Hf2 Pt1 Si2 (C2/m)
functional: r²SCAN
mean distance from the Pt site to its 4 nearest neighbours: 2.442 Å

Pt2 Si2 Ti1 W1 (P21/m)
functional: r²SCAN
mean distance from the Pt site to its 4 nearest neighbours: 2.424 Å